* bare Nb(110) surface, ordered monolayer of the phosphonic acid C12H27O3P (R-PO(OH)2 → RPO3H* + ½ H2, R = dodecyl), 4.34 molecules per nm², 1 per cell: rev-vdW-DF2 (remark: not checked against measurements) energy change per molecule on reaction of the gas with the uncoated surface (negative if energy is released) -4.00 eV, area-normalised energy of reaction between the uncoated substrate and the vapour (negative when exothermic) -17.4 eV/nm², φ (uncoated substrate) 4.68 eV
* unfunctionalized AlN(10-10), ordered monolayer of the carboxylic acid C9H18O2 (R-COOH → RCOO* + H*, R = octyl, H* on a surface anion), 3.24 molecules per nm², 1 per cell: rev-vdW-DF2 (remark: not checked against measurements) energy change per molecule on reaction of the gas with the uncoated surface (negative if energy is released) -5.11 eV, area-normalised energy of reaction between the uncoated substrate and the vapour (negative when exothermic) -16.6 eV/nm²
* hydroxylated α-Al2O3(0001) slab with 15.3 bridging OH per nm² of surface, ordered monolayer of the aminosilane C15H36N2Si (O-H* + R-SiMe2(NMe2) → O-SiMe2R* + HNMe2, R = 11-aminoundecyl), 3.41 molecules per nm², 2 per cell: r²SCAN+rVV10 on rev-vdW-DF2 geometries (remark: not checked against measurements) energy change per molecule on reaction of the gas with the uncoated surface (negative if energy is released) -0.24 eV
* bare Cu(110), ordered monolayer of the phosphonic acid C8H19O3P (R-PO(OH)2 → RPO3H* + ½ H2, R = octyl), 4.46 molecules per nm², 2 per cell: BEEF-vdW on rev-vdW-DF2 geometries (remark: not checked against measurements; a thicker slab binds a little more weakly) energy change per molecule on reaction of the gas with the uncoated surface (negative if energy is released) -1.88 eV